We ran PBE0-D3(BJ) on the gas-phase reaction GaMe3(PH3) → GaMe3 + PH3 and found that its initial-state Ga-P bond length for the ligand that is lost is 2.641 angstrom, its cumulative Wiberg-Mayer bond order of the leaving ligand to the remaining fragment is 0.45, its relaxed bond force constant k_relaxed for the bond that dissociates is 28 N/m, its sum of Bader atomic charges over the leaving ligand in the reactant is 0.10 e and its D_e to unrelaxed fragments is 50 kJ mol⁻¹.
We ran rev-vdW-DF2 on NiCp2 adsorbed on Ni(111) and found that its d(C_ads–Ni_surf), shortest is 2.03 angstrom, its longest Ni-C bond length in the adsorbate is 2.25 angstrom and its r_max(C–C), adsorbate-internal bonds is 1.48 angstrom.
When the reaction Hf(NMe2)4 → HfC8H24N4(H)* (in which the surface's O-H bond parts, with what it took from the surface in brackets; Hf(NMe2)4 = tetrakis(dimethylamido)hafnium) at a full inhibitor layer of chlorotrimethylsilane (bound by SiMe3Cl + H* → SiC3H9* + HCl; 2.5 per nm²), less one molecule per cell, on a-HfO2 with an OH site density of 6.7 sites/nm² (1.19 nm² cell, gas at 10 Pa) is calculated with transition-state theory on HSE06-D3(BJ)//r²SCAN+rVV10 (remark: not checked against measurements; a product has no bond to the surface, and might desorb; one patch of a glass that a learned potential made; the product can fall back, so it assumes a further step that takes 1 s; with estimated vibrations), the log10 of the net turnover frequency in s⁻¹ at 150 °C, neglecting competing reactions is -9.2, the log10 of the net turnover frequency in s⁻¹ at 250 °C, neglecting competing reactions is -11.4 and the log10 of the net turnover frequency in s⁻¹ at 350 °C, neglecting competing reactions is -12.9.
We ran PBE0-D3(BJ)//ωB97X-D3(BJ) on the gas-phase abstraction Cu(iPr-amd) + Cl → Cu(CH3CH(CH3)NC(CH3)NC(CH3)CH3) + HCl (iPr-amd: N,N'-diisopropylacetamidinate) (remark: the same calculation in ωB97M-V missed its lab check on activation energies; the saddle lies below the separated products) and found that its enthalpic barrier at 298 K from infinitely separated reactants along the doublet reaction path is -149.5 kJ mol⁻¹.
We ran rev-vdW-DF2//r²SCAN+rVV10 on the etch step (*O)SiF3 + HF(g) → *OH + SiF4(g) (HF breaking the last Si-O back bond, with a neighbouring group of the surface as the proton's relay; once the site has reacted with 2 HF) on amorphous SiO2 with a free OH density of 1.4 nm⁻² (at the Si that starts bonded to F at 1.56, F at 1.57, F at 1.58 and O at 1.59 Å, whose 1.59 Å bond breaks, 1.45 nm² cell) (remark: r2SCAN+rVV10 missed its lab check on barriers; a lower path may exist; one patch of a glass that a learned potential made; one site of one small amorphous model; the surface is metastable, as it has a lower form) and found that its activation energy E_a with respect to the adsorbed reactant state is 1.82 eV, its ΔE_TS vs. isolated reactants is 1.39 eV and its ΔE‡_rev (adsorbed products → TS) is 1.65 eV.
When the reaction [C4H9S]* + Ru(EtCp)2 → EtCp* + [C4H9S]Ru(EtCp) (Ru(EtCp)2 = bis(ethylcyclopentadienyl)ruthenium) at a full inhibitor layer of butanethiol (bound by BuSH + OH* → C4H9S* + H2O; 3.1 per nm²) on a-Ta2O5 with an OH site density of 4.7 sites/nm² (1.27 nm² cell) is calculated with rev-vdW-DF2//r²SCAN+rVV10 (remark: not checked against measurements; from a constrained structure, not a true saddle; one patch of a glass that a learned potential made; the slab has a lower form), the saddle-point energy relative to the isolated reactants is 2.24 eV and the reaction barrier from the adsorbed state is 2.95 eV.
We ran LAK on r²SCAN geometries on InAs:Mg (F-43m, [Mg] = 1.1×10²¹ cm⁻³, 6.25% of the In sublattice) (periodic array of neutral dopants, at the undoped r2SCAN+rVV10 lattice, no spin-orbit coupling) (remark: not checked against measurements) and found that its number of free holes per dopant atom is 1.
We ran RPBE on the Al adatom on Al-terminated Cmmm Al2Ti(001) (ideal cut, lowest-energy termination, with the a axis shorter than b) (remark: not checked against measurements; this ideal face wouldn't be stable in equilibrium) and found that its effective formation energy (stoichiometric bulk reference, 300 °C) is -0.08 eV.
When a Zn atom (neighbours O at 1.86, 1.94, 2.08 and 2.11 Å; nearest metal In at 3.02 Å; 2.69 Å from the defect) at an O vacancy (charge +2; the missing O was bonded to 1 In, 1 Ga and 1 Zn; nearest metals In at 2.6 Å, Zn at 2.7 Å, Zn at 2.8 Å, Ga at 2.9 Å and In at 3.1 Å) in amorphous InGaZnO4 (cooled at 270 K/ps) is calculated with r2SCAN (remark: such values missed their lab check; a learned potential made the glass; includes a lasting rearrangement of the glass), the ⁶⁷Zn quadrupolar coupling constant C_Q is 44.3 MHz and the EFG asymmetry parameter η is 0.65.
When Zn on Hf's site in HfSiO4 (I41/amd) is calculated with HSE06 (remark: this charge state isn't settled), the Zn–O nearest-neighbour bond length for charge +2 is 1.86 angstrom, the Zn off-site displacement, q = +2 is 0.56 angstrom, the Zn–O nearest-neighbour bond length for charge +1 is 1.87 angstrom, the Zn off-site displacement, q = +1 is 0.40 angstrom, the Zn–O nearest-neighbour bond length for charge 0 is 2.00 angstrom and the Zn off-site displacement, q = 0 is 0.35 angstrom.
We ran r2SCAN on LuNi2Si2 (I4/mmm, no. 139) (remark: not checked against measurements) and found that its Lu s contribution to the projected density of states at the Fermi level is 1 %, its Lu d-state weight in the summed PDOS at E_F is 22 %, its Ni s contribution to the projected density of states at the Fermi level is 1 %, its Ni p contribution to the projected density of states at the Fermi level is 2 %, its Ni d-state weight in the summed PDOS at E_F is 48 % and its Si s contribution to the projected density of states at the Fermi level is 2 %.
When the reaction OH(surface) + 1/2 Br2(g) → Br(surface) + 1/2 O2(g) + 1/2 H2(g) on hydroxylated α-Al2O3(0001) (15.3 μ-OH nm⁻²) after Br-for-OH substitution at 5.1 nm⁻² (1.37 nm² cell) is calculated with RPBE//r²SCAN+rVV10 (remark: not checked against measurements; a rebuilt layer, which a real surface needn't reach), the average reaction energy from zero to this coverage is 2.03 eV.
When one H2O molecule in a-SiOC (9 at.% C, H-free, Si42C10O64 supercell) is calculated with rev-vdW-DF2 on r²SCAN+rVV10 geometries (remark: not checked against measurements; the glass is a bond-switching model; for the intact gas, which may also react with the glass; in some cells the gas only turns or shifts at the saddle, or the top is approximate, as no saddle converged), the median permeation activation energy E_P (5 cells, maximum along the most favorable pathway through the glass, measured from the free gas) is 0.15 eV and the median E_a for diffusion (highest transition state on the easiest route through the glass vs. the most stable site, n = 5 cells) is 0.91 eV.
We ran rev-vdW-DF2//r²SCAN+rVV10 on the reaction Al(CH3)3(g) + H* → Al(CH3)2* + CH4(g) (exchange with a surface group; the molecule's C atom bonds to the surface group's H atom, and the rest of the molecule stays on the surface) at a surface N atom on AlN(000-1) surface with hydrogen adatoms (H on three top atoms in four, 1.00 nm² cell) (remark: not checked against measurements) and found that its ΔE_ads before reaction (negative if bound) is -2.02 eV, its reaction energy from separated reactants to separated products is -1.57 eV, its reaction energy from separated reactants to adsorbed products, before desorption is -1.75 eV and its energy needed to release the adsorbed product into the gas phase is 0.18 eV.
We ran LDA on a 5-layer stack of WSe2 in AbA BcB CaC AbA BcB stacking (sites lettered from the bottom, anions in capitals) (remark: not checked against measurements) and found that its interlayer distance between the facing atomic planes of layers 1 and 2 from the bottom is 3.079 angstrom, its interlayer distance between the facing atomic planes of layers 2 and 3 from the bottom is 3.086 angstrom, its interlayer distance between the facing atomic planes of layers 3 and 4 from the bottom is 3.085 angstrom and its interlayer distance between the facing atomic planes of layers 4 and 5 from the bottom is 3.079 angstrom.
We ran r2SCAN on 16.7 cation% Sc-doped layered hexagonal GaN (buckling suppressed, dopants filling complete columns parallel to c) (stress-free, Ga40Sc8N48 cell) (remark: not checked against measurements) and found that its energy above the wurtzite phase is 353.6 meV per formula unit.
When antipolar orthorhombic (Pbca) Hf0.5Zr0.5O2 doped with 6.25 cat.% La, charge-compensated by oxygen vacancies on 1.56% of the O sites (clamped to the polar phase's (111) plane at 0% biaxial strain, in its own lowest orientation, one quasi-random Hf15Zr15La2O63 cell) is calculated with PBEsol (remark: not checked against measurements), the minimum pseudocubic lattice parameter is 5.038 angstrom, the b_pc (a_pc ≤ b_pc ≤ c_pc) is 5.097 angstrom and the length of the longest pseudocubic cell edge is 5.263 angstrom.
We ran r2SCAN on C substituting for Si at the (113) twin boundary in C54 TiSi2 (substituting on the most compressed Si site, one solute atom per 0.72 nm², with a the shortest axis and c the longest) (remark: not checked against measurements; the solute relaxes over 1 Å off that site) and found that its bulk-to-segregation-site energy difference for the solute, substitutional in bulk TiSi2 as reference (negative = exothermic segregation) is -1.63 eV.
We ran r²SCAN+rVV10 on ZrO2:Gd (Pca2₁, 6.25% cation-site substitution, 1.56% of O sites vacant for charge balance) ((111) film at -1% biaxial strain, one quasi-random Zr30Gd2O63 cell, single domain, axis 1 the long one and 3 along the polarization as counted from fluorite) (remark: not checked against measurements) and found that its piezoelectric coefficient e31 is -0.22 C m⁻², its piezoelectric coefficient e32 is -1.72 C m⁻², its piezoelectric coefficient e15 is 0.02 C m⁻² and its piezoelectric coefficient e24 is 0.94 C m⁻².
When single Ga atom on freestanding GaSe monolayer with one Se vacancy in the top Se layer (where it lands from above) is calculated with r²SCAN+rVV10, the Bader charge of Ga is 0.27 e, the site-projected moment of Ga (Hirshfeld scheme) is 0.25 μ_B, the total magnetization is 1 μ_B and the shortest Ga-Ga distance is 2.80 angstrom.
When the gas-phase reaction AlCl2(NEtMe) → AlHCl2 + MeN=CHMe is calculated with ωB97M-V//PBE0-D3(BJ) (remark: not checked against measurements; the saddle lies below the separated products), the single-step barrier height in enthalpy at 298 K is 142.8 kJ mol⁻¹, the activation Gibbs energy ΔG‡ at 298 K and 1 bar for a single step is 146 kJ mol⁻¹, the activation Gibbs energy ΔG‡ at 500 K and 1 bar for a single step is 148 kJ mol⁻¹ and the activation Gibbs energy ΔG‡ at 700 K and 1 bar for a single step is 149 kJ mol⁻¹.
When the CH3NCCH2* → CH3NC* + CH2* reaction on silicon-terminated MnP-type RhSi(011) (axes b < a < c) is calculated with harmonic transition-state theory on RPBE//rev-vdW-DF2, the log10 k_fwd (s⁻¹) at 200 °C is -1.2, the log10 k_fwd (s⁻¹) at 300 °C is 1.3, the log10 k_fwd (s⁻¹) at 400 °C is 3.1, the log₁₀(k_−1/s⁻¹), reverse step, per site with θ = 1 for each reacting adsorbate, T = 300 °C is 8.5 and the log10 of the probability of reaction per surface impingement from the gas at 300 °C is -7.3.
We ran HSE06 on the C-O pair (C_i–O_i) in elemental silicon (Si) (charge +1, spin 1/2, about Cs symmetry, nucleus: C with 3 Si at 1.79 to 1.82 Å, part of the defect and with the most spin) (remark: sensitive to the k-mesh) and found that its spin-up minus spin-down electron count in the atom's Voronoi cell is 0.539 electrons, its spin-up minus spin-down s occupation in the atom's PAW sphere is 0.016 electrons and its spin-up minus spin-down p occupation in the atom's PAW sphere is 0.270 electrons.
We ran RPBE ΔSCF on r²SCAN+rVV10 geometries on a Sn atom (bonded to 4 Cl) of gaseous tin tetrachloride (SnCl4) (isolated molecule) (remark: its calibration, in a metal, may not carry over) and found that its Sn 3d5/2 binding energy (referenced to the vacuum level, calibrated to one measured line) is 494.67 eV.
When the gas-phase reaction Ti(MeCp)F3 → Ti(MeCp)F2 + F is calculated with a collision-limit estimate on PBE0-D3(BJ) (remark: not checked against measurements), the common logarithm of an upper bound on the high-pressure-limit rate constant in s⁻¹ at 200 °C is -38.1, the common logarithm of an upper bound on the high-pressure-limit rate constant in s⁻¹ at 300 °C is -28.4 and the common logarithm of an upper bound on the high-pressure-limit rate constant in s⁻¹ at 400 °C is -21.6.
We ran transition-state theory on CCSD(T)//PBE0-D3(BJ) on the gas-phase reaction SeH(tBu) → SeH2 + Me2C=CH2 (remark: not checked against measurements) and found that its log10 k∞ (s⁻¹) at 200 °C is -11.1, its log10 k∞ (s⁻¹) at 300 °C is -6.7 and its log10 k∞ (s⁻¹) at 400 °C is -3.6.
We ran HSE06 on r²SCAN geometries on an O atom (bonded to 3 In and 1 Zn; 3.23 Å from the defect) at an O vacancy (charge +2; the missing O was bonded to 3 In and 1 Zn; nearest metals Zn at 2.1 Å, In at 2.5 Å, In at 2.8 Å, In at 2.9 Å and Zn at 3.2 Å) in amorphous In-Ga-Zn oxide (In:Ga:Zn = 5:1:3) (remark: such values missed their lab check; a learned potential made the glass; includes a lasting rearrangement of the glass) and found that its ¹⁷O quadrupole coupling constant (C_Q) is -2.68 MHz.
We ran HSE06 on N substituting for O in free-standing monolayer SnO (remark: such sites, shapes and spins missed their lab check) and found that its total magnetic moment (spin only) in charge state -1 is 0.0 μ_B, its d(N–Sn) to the nearest neighbour at q = -1 is 2.17 angstrom, its q_Bader(N), charge state -1 is -1.66 e, its total magnetic moment (spin only) in charge state -2 is 1 μ_B, its d(N–Sn) to the nearest neighbour at q = -2 is 2.15 angstrom and its q_Bader(N), charge state -2 is -1.66 e.
When N2 adsorbed on Ir(211) precovered with 11.0 F per nm² (1.09 nm² cell) is calculated with rev-vdW-DF2 (remark: this method missed its lab check on clean surfaces; the layer rearranges into a higher form than its reference, and a lower one may exist), the E_ad (negative = bound) is -0.15 eV and the adsorption energy difference from the bare surface (positive if weaker) is 0.84 eV.
We ran HSE06 on r²SCAN geometries on an In atom (bonded to 5 O at 2.09 to 2.17 Å) in amorphous In-Ga oxide (In:Ga = 1:1) (defect-free, quenched sample 4) (remark: such values missed their lab check, which had only other elements; a learned potential made the glass) and found that its ¹¹⁵In quadrupole coupling C_Q (eQV_zz/h) is 268 MHz.
We ran scalar-relativistic Hartree-Fock on a pair of neutral S and Te atoms in vacuum (lowest electronic state found, spin-unrestricted) (remark: the basis may hold a barely bound electron too tightly; unlike r2SCAN's) and found that its difference between the numbers of majority- and minority-spin electrons at 0.4 Å is 2.
We ran RPBE + transition-state theory with r²SCAN vibrations on Al3Li (Pm-3m, no. 221) (0.2 at.% excess Li) (remark: the same calculation in r2SCAN missed its lab check on diffusion in compounds; a lower path may exist) and found that its -d ln D/d(1/k_BT) at 300 °C, D being the net-transport (not tracer) diffusivity of Al is 1.51 eV, its log10 of the mass-transport (non-tracer) diffusion coefficient of Al in cm²/s at 100 °C is -21.4, its log10 of the mass-transport (non-tracer) diffusion coefficient of Al in cm²/s at 300 °C is -14.5 and its log10 of the mass-transport (non-tracer) diffusion coefficient of Al in cm²/s at 400 °C is -12.5.